compound	case	method	remark	result
clean (110)-oriented RuAl surface	surface Ru atom (bonded to 6 Al and 4 Ru, and to Ti of the adsorbate; 0.1 Å below the adsorbate-free surface's top heavy atom) beside intact adsorbed TiBr4, coverage 1.00 per nm²	r2SCAN ΔSCF on r2SCAN+rVV10 geometries	its lab check passed, but had no case like this; partly dissociated, with a bond stretched by over 18%; its calibration, in a metal, may not carry over; at best metastable, as a reacted form is lower	Ru 3d5/2 core-level binding energy relative to EF (calibrated against one experimental peak) 279.16 eV
Ru(0001)-p(2×2)-O (θ = 1/4, hcp sites)	surface Ru atom (bonded to H and 9 Ru; 1.2 Å below the adsorbate-free surface's top heavy atom) beside the adsorbed product of the step ZnEt2 → ZnEt* + Et*, coverage 0.99 per nm²	PBEsol ΔSCF on r2SCAN+rVV10 geometries	its lab check passed, but had no case like this; the product may have lower forms	Ru 3d5/2 core-level binding energy relative to EF (calibrated against one experimental peak) 279.60 eV; Ru 3d5/2 binding energy shift relative to the substrate peak -0.39 eV